Simulation summary

clean Rh(111), ordered monolayer of the alcohol C12H26O (R-OH → RO* + ½ H2, R = dodecyl) / optB88-vdW on rev-vdW-DF2 geometries (remark: this kind of calculation missed its lab check) / packing density with the lowest energy per molecule (out of 4.02, 4.6 and 5.36) 4.02 molecules/nm²
F/Si(100)-(2×1) with F-Si-Si-F dimers, etch step F2(g) → 2 F (together on the site's own Sn), with the surface's Si-Sn parted, and Si-F formed, and Sn-F parted (the first reaction of F2 near the Sn-Si dimer bond of (*Si)2(*SiF)SnF; Sn in place of the reacting Si atom), supercell cross-section 1.18 nm² / r2SCAN+rVV10 / change in the cell's outward dipole (with the products adsorbed, from the surface before the step) -0.14 e Å
first transition state in the aqueous cleavage of the Si-O bond of Si(OH)3-OSi(NH2)3 (a cluster model of silicon oxynitride) by water (helped by H3PO4), 3 further explicit waters, etchant at 1 mol/L, associative path; at this point: Si-O forms and 2 H transfers / ωB97M-V/SMD//B3LYP-D4 / Si-O Wiberg bond order (bond to the leaving group) 0.56 / intrinsic atomic orbital charge on the central Si 1.87 e / intrinsic atomic orbital charge on the leaving O -1.02 e / Si-O Wiberg bond order (forming bond) 0.53
amorphous indium gallium oxide with an atomic In:Ga ratio of 2:1, O atom (bonded to 4 In; 2.78 Å from the defect) at an O vacancy holding one H (charge -1; as H on metal; the missing O was bonded to 2 In and 1 Ga; nearest metals In at 1.6 Å, Ga at 1.8 Å, In at 2.2 Å, In at 3.5 Å and In at 3.5 Å) / r²SCAN (remark: not checked against measurements; a learned potential made the glass; it may ionize in a larger cell; metals trap two of the electrons, and in HSE06 such forms are almost never as stable as charge +1; without the cell's charged background, about 0.2 eV higher per unit of positive charge; with the core hole its sign may differ) / initial-state O 1s binding-energy shift (relative to its element's mean in the defect-free film) 0.15 eV / initial-state O 1s binding-energy shift (relative to the same atom without the defect) 0.07 eV
amorphous Ga-Zn oxide (Ga:Zn = 1:2), O atom (neighbours Zn at 1.84 Å (which has 3 O), Zn at 1.98 Å (4 O), Zn at 2.00 Å (4 O), Zn at 2.02 Å (4 O); 3.3 Å from the defect) at an O vacancy (charge +2; the missing O was bonded to 4 Zn; nearest metals Zn at 2.4 Å, Zn at 2.5 Å, Zn at 2.7 Å, Zn at 2.8 Å and Zn at 3.2 Å), 1 eV broadening, energy scale calibrated to ZnO's measured peak / r2SCAN with half a core hole (remark: not checked against measurements; a learned potential made the glass) / peak cross-section of the O K-edge absorption (1st of 3 peaks) 0.81 Mb / peak cross-section of the O K-edge absorption (2nd of 3 peaks) 1.20 Mb / peak cross-section of the O K-edge absorption (3rd of 3 peaks) 0.61 Mb
MoSe2 (N = 5) in the AbA–CaC–BcB–CaC–AbA stacking order, stacking notation starts at the bottom, capitals mark anions / rev-vdW-DF2 (remark: not checked against measurements) / lattice constant (fixed at the lone layer's) 3.294 Å / electrostatic potential step (vacuum above minus below) 0.0 mV / out-of-plane 2D polarization (positive upward) 0.000 pC/m
amorphous gallium zinc oxide with an atomic Ga:Zn ratio of 1:1, O atom (bonded to 1 Ga and 2 Zn; 3.06 Å from the defect) at interstitial H (charge -1; as H on metal; nearest metals Zn at 1.7 Å, Zn at 1.7 Å, Zn at 3.2 Å, Ga at 3.3 Å and Ga at 3.3 Å) / r²SCAN (remark: such values missed their lab check; a learned potential made the glass; usually not the lowest form at this charge) / quadrupole coupling C_Q of ¹⁷O 4.95 MHz / field-gradient asymmetry η 0.41
bare W(110), O atom (in C5H7O2; bonded to C, and to 2 W of the surface) of the adsorbed product of the step Cu(acac)2 → Cu(acac)* + acac*, coverage 0.88 per nm² / r2SCAN ΔSCF on r2SCAN+rVV10 geometries (remark: its lab check passed, but had no case like this; the product may have lower forms) / core-level O 1s binding energy (from the Fermi level, calibrated to one measured line) 531.63 eV
(0001) surface of β-Si3N4 terminated by NH2 (6.0 nm⁻²) and NH (6.0 nm⁻²), etch step (*N)2(*NH)SiH + HCl(g) → (*N)2(*NH)SiCl + H2(g) (HCl replacing H), supercell cross-section 1.50 nm² / r2SCAN+rVV10 (remark: not checked against measurements) / reaction energy (from the separated reactants to the separated products) -1.05 eV / reaction energy (from the separated reactants to the adsorbed products, before desorption) -1.11 eV / desorption energy of the gaseous product 0.06 eV
hexagonal La2O3, nearest-neighbor Sr_La–Si_La pair, charge +1, spin 1/2, about C1 symmetry, nucleus: Sr with 6 O at 2.40 to 2.78 Å, part of the defect, 5.51 Å from the atom with the most spin / PBEsol on HSE06 geometries (remark: a lower, rearranged state exists) / quadrupole coupling eQVzz/h of ⁸⁷Sr 78.8 MHz / net spin on the atom (in its Voronoi cell) 0.000 electrons
monoclinic HfO2 (P21/c), Si on Hf's site next to Zr on Hf's site, charge -1, spin 1/2, about C1 symmetry, nucleus: Si with 3 O at 1.67 to 1.70 Å, part of the defect and with the most spin / r2SCAN on HSE06 geometries / net spin on the atom (in its Voronoi cell) 0.611 electrons
Al(CH3)2Cl adsorbed on Al-terminated θ-CuAl2(001) precovered with 3.8 (Cp) per nm², cell cross-section 1.83 nm^2 / r2SCAN+rVV10//rev-vdW-DF2 (remark: the same calculation in rev-vdW-DF2 missed its lab check on clean surfaces; the surface itself rearranges; an adsorbed state may be short-lived; the search may have missed a lower arrangement of the layer) / adsorption energy (negative if bound) -1.01 eV
θ-Al2O3, nearest-neighbor Hf_Al–Hf_Al pair, charge +1, spin 1/2, on the Al site with 6 O at a mean 1.93 Å and the Al site with 6 O at a mean 1.93 Å, about Cs symmetry, nucleus: O with 2 Al at 1.79 to 1.94 Å and 2 Hf at 2.15 to 2.16 Å, 2.15 Å from the atom with the most spin / DD-PBE0 on HSE06 geometries / isotropic ¹⁷O hyperfine coupling a 2.29 MHz / axial ¹⁷O hyperfine coupling b (A∥ = a + 2b) -4.50 MHz / quadrupole coupling eQVzz/h of ¹⁷O -1.75 MHz / net spin on the atom (in its Voronoi cell) 0.066 electrons
OH-terminated α-cristobalite SiO2(101) with 4.9 single Si-OH groups per nm², band of the O-H stretch of OH bonded to Hf (the 2nd highest in wavenumber of 3 such; one mode per cell) at the reacting site after the step O-Hf(NEtMe)(OH)2* + H2O → O-Hf(OH)3* + HNEtMe (earlier: Hf(NEtMe)4 binds at O-H and loses NEtMe as HNEtMe, then H2O replaces the grafted group's NEtMe with OH, releasing HNEtMe (twice)), supercell cross-section 1.6 nm² / rev-vdW-DF2 (remark: not checked against measurements; the product may have lower forms) / infrared intensity (per cell, field normal to the surface) 1.0 km/mol
O_i near the a-HfO2/a-In2O3 interface, 0.0 Å deep in amorphous HfO2 measured from interface 1, +2 state with 1 Hf and 2 O neighbours, -2 state with 2 Hf and 1 In neighbours / HSE (remark: one site in one model; not converged with the cell's size; this method missed its lab check; includes rebonding) / mass-weighted displacement ΔQ between the charge states (+2/+1) 21.6 amu^½ Å
diffusion of P in bulk bcc Mo / RPBE (remark: the same calculation in r2SCAN missed its lab check) / energy of the substitutional P above the most stable state of P there 0.00 eV / energy of the pair of substitutional P and a vacancy on Mo sites above the most stable state of P there 2.44 eV / energy of the P interstitial or interstitialcy above the most stable state of P there 3.55 eV
non-crystalline Y2O3, one He atom / transition-state theory on r2SCAN on r2SCAN+rVV10 geometries (remark: not checked against measurements; a learned potential made the glass; uncertain by an order of magnitude or more; a real film may be far more permeable; in some cells counted from a lower form of the glass) / log10 of the permeability in mol/(m s Pa) (dilute gas, 25 °C, median over 5 cells) -39.1 / log10 of the permeability in mol/(m s Pa) (dilute gas, 200 °C, median over 5 cells) -29.7 / log10 of the permeability in mol/(m s Pa) (dilute gas, 400 °C, median over 5 cells) -24.9
amorphous indium gallium zinc oxide with an atomic ratio of In:Ga:Zn = 2:1:3, O atom (bonded to 2 Ga and 1 Zn; to 1 Ga and 2 Zn without the defect; 2.22 Å from the defect) at an O vacancy (charge +2; the missing O was bonded to 2 Ga and 2 Zn; nearest metals Ga at 2.1 Å, Zn at 2.2 Å, Zn at 2.4 Å, Ga at 2.4 Å and Zn at 3.2 Å) / HSE06 on r2SCAN geometries (remark: such values missed their lab check; a learned potential made the glass) / quadrupole coupling C_Q of ¹⁷O 5.45 MHz
the reaction MeCpH* → (MeCp)* + H* on Ir(100), MeCpH: 1-methylcyclopentadiene / RPBE//rev-vdW-DF2 (remark: not checked against measurements) / reaction energy (each species adsorbed separately) -0.66 eV
(110) surface of NiF2, reaction Ni* + 2 F* + 2 H(Me2amd)(g) → Ni vacancy + Ni(Me2amd)2(g) + 2 HF(g) (Me2amd = N,N'-dimethylacetamidinate) at a top Ni atom (originally bonded to 5 F), 1.20 nm^2 surface supercell / RPBE//r2SCAN+rVV10 (remark: r2SCAN+rVV10 missed its lab check on which materials etch) / overall reaction energy per atom removed 2.11 eV
TiSi2 (Cmcm), randomly placed interstitial O atoms, 12.1 per 100 lattice sites, begun on the site that a later DFT search found / GGA-PBEsol / typical distance from O to the nearest O 3.32 Å / typical distance from O to the nearest Ti 2.11 Å / typical distance from O to the nearest Si 1.73 Å / typical distance from Ti to the nearest Ti 3.27 Å / typical distance from Ti to the nearest Si 2.53 Å / typical distance from Si to the nearest Si 2.40 Å
zinc-blende Si0.5Ge0.5, Zn_Si center, an ordered alloy, charge -1, spin 1/2, about Cs symmetry, nucleus: Si with 4 Ge at 2.40 Å, 6.02 Å from the atom with the most spin, mean of 2 alike / PBEsol on HSE06 geometries (remark: probably depends on the cell's size) / net spin on the atom (in its Voronoi cell) 0.011 electrons
cassiterite (SnO2), nearest-neighbor Ga_Sn–Al_Sn pair, charge -1, spin 1/2, about Cs symmetry, nucleus: Al with 6 O at 1.87 to 2.09 Å, part of the defect, 2.09 Å from the atom with the most spin / r2SCAN on HSE06 geometries / quadrupole coupling eQVzz/h of ²⁷Al -2.85 MHz / net spin on the atom (in its Voronoi cell) -0.008 electrons
amorphous gallium zinc oxide with an atomic Ga:Zn ratio of 5:1, Ga atom (bonded to 4 O at 1.82 to 1.92 Å) (the 3rd highest in coupling of 3 such), undefected host, quenched structure no. 6 / LAK on r2SCAN geometries (remark: such values missed their lab check; a learned potential made the glass) / quadrupole coupling C_Q of ⁷¹Ga -21.8 MHz